Task: estimate the r²SCAN result for In_i diffusion in cubic Sc2O3 (path: the lowest for long-range travel, charge +3) (remark: not checked against measurements).
Answer: activation energy for migration 1.42 eV

Task: estimate the ωB97M-V/SMD//B3LYP-D4 result for AlCl2(H2O)–NHAl(OH)2(H2O) + H2O (aqueous Al–N cleavage, AlN cluster model) (hydrolytic cleavage in neat water with 3 additional explicit waters) (remark: this method missed its lab check; the change with temperature is unreliable; the metal has fewer neighbors than in many solids, so may react far more easily than its film; the metal may hold too few waters; ωB97M-V's barriers on metals are below measured ones; forms with a further bridge, which can be much lower, were left out).
Answer: Gibbs free energy barrier at 80 °C (largest rise from the reactants or any preceding minimum) 62.2 kJ mol⁻¹, log10 of the Eyring rate constant per bond (s⁻¹) in pure water at 80 °C 3.7, Gibbs free energy barrier at 160 °C (largest rise from the reactants or any preceding minimum) 65.0 kJ mol⁻¹ and log10 of the Eyring rate constant per bond (s⁻¹) in pure water at 160 °C 5.1

Q: What does PBE0-D3(BJ)/SMD//B3LYP-D4 give for the Si–N bond-breaking reaction of Si(NH2)2(OH)-NH2 (a cluster representing silicon nitride) with HF and H3PO4 in water (3 additional explicit water molecules, 1 M preassociated etchant, associative pathway) (remark: this method missed its lab check)?
A: The Gibbs free energy of the reactant complex relative to the separated reactants at 25 °C is -30.2 kJ mol⁻¹, the first transition-state free energy with respect to infinitely separated reactants (silicon–fluorine bond formation and hydrogen transfer, 25 °C) is -13.6 kJ mol⁻¹, the Gibbs energy change from the separated reactants to the first intermediate (adduct) at 25 °C is -55.9 kJ mol⁻¹, the ΔG of the second intermediate vs. separated reactants (adduct, 25 °C) is -43.5 kJ mol⁻¹, the free energy of adduct intermediate IM3 with respect to the isolated reactants at 25 °C is -98.1 kJ mol⁻¹ and the ΔG for forming the fourth intermediate, an adduct, from the isolated reactants at 25 °C is -76.9 kJ mol⁻¹.

Task: estimate the r²SCAN result for the 9 non-hydroxyl O atoms (those within 4 Å of the defect) at interstitial H (charge +1; as a hydroxyl; nearest metals Zn at 2.5 Å, Zn at 2.5 Å, In at 2.6 Å, Zn at 2.9 Å and Zn at 2.9 Å) in amorphous indium zinc oxide with an atomic In:Zn ratio of 1:1 (remark: not checked against measurements; a learned potential made the glass; without the cell's charged background, about 0.2 eV higher per unit of positive charge).
Answer: mean O 1s binding energy shift in the initial-state approximation, relative to the same atoms without the defect 0.13 eV

Q: What does PBEsol on r2SCAN geometries give for the recoil ejection of Cl from the surface of chlorine-modified germanium (100) (starting surface: clean, p(2×2) asymmetric dimers, amount added: 1.6 atoms/nm²) (Cl knocked outward at 0° to the surface normal, no atom higher, 1 Cl-Ge bond to the substrate, 1.28 nm² supercell at 0 K) (remark: the same calculation in r2SCAN missed its lab check on differences between elements' cohesive energies)?
A: The single-point removal energy of neutral Cl with no geometry optimization is 3.86 eV.

Q: What does r2SCAN on r2SCAN+rVV10 geometries give for a C atom (in CO; bonded to O, and to 3 W of the surface) of reacted Mo(CO)6 (split into C5MoO5 (on O) and CO (on W)) on W(110) surface with a 1/2 ML (2×1) oxygen overlayer in threefold sites (adsorption density 0.88 nm⁻²) (remark: other products may be lower)?
A: The ground-state Bader charge of C is 0.57 e, the Q_Bader of C (final state, incl. core-hole charge) is -0.12 e and the number of electrons gained by the adsorbate on core-hole formation from Bader analysis, which overestimates the charge transfer is 1.14.

Q: What does HSE give for a substitutional Pt atom complexed with F in an interstitial position in diamond cubic Si (total spin moment of 1 μB in the 0 charge state and 0 μB in the -1 charge state, with a metastable structure in the 0 charge state) (remark: from an extrapolated curve; such barriers missed their lab check, and real ones can be far lower)?
A: The electron capture barrier Eb (classical, CCD, initial charge state q = 0) is 0.36 eV and the classical thermal barrier for hole capture from the 1D configuration-coordinate model, starting charge state -1 is 0.40 eV.

Task: estimate the TASK result for an O vacancy with added H near the interface of amorphous HfO2 on amorphous SiO2 (0.8 Å into the amorphous SiO2 from interface 1) (remark: one site in one model; shallow levels aren't counted; the passivant doesn't stay bonded at the defect; includes a wider rearrangement of the stack).
Answer: lowest-formation-energy charge state with the Fermi level at the valence band edge of amorphous HfO2 3 e and charge state of lowest formation energy at the conduction band minimum of amorphous HfO2 -1 e